Computed values

According to RPBE//r2SCAN+rVV10, the reaction Zr(hfac)4* → Zr vacancy + Zr(hfac)4(g) at a top Zr atom (originally bonded to 6 F) on amorphous-phase ZrF$_{4}$ (1.39 nm² cell) (remark: not checked against measurements; a state may be metastable; crowded by its periodic images; one site of one small amorphous model) has a ΔE$_{des}$ of the etch product of -2.99 eV.

At the HSE06 level, an Os substitutional on Ti in rutile TiO$_{2}$ (charge +3, spin 1/2, about D2h symmetry, nucleus: O with 1 Os at 1.88 Å and 2 Ti at 2.07 to 2.09 Å, 1.88 Å from the atom with the most spin, mean of 4 alike) shows a ¹⁷O hyperfine coupling (A$_{xx}$ + A$_{yy}$ + A$_{zz}$)/3 of -3.37 MHz, an anisotropic ¹⁷O hyperfine coupling constant b (A∥ = a + 2b) of -14.4 MHz, a nuclear quadrupole coupling constant of ¹⁷O of -2.38 MHz, an asymmetry parameter η of 0.22, a spin-up minus spin-down electron count in the atom's Voronoi cell of 0.076 electrons and a l = 0 projected spin population in the atom's PAW sphere of 0.001 electrons.